Ba4SbTe2I [F222] / HSE03 / calculated band gap 0.72 eV
La2BiTe [Fddd] / optB86b-vdW / density of states within about 0.4 eV of the Fermi energy 0.581 states/eV per atom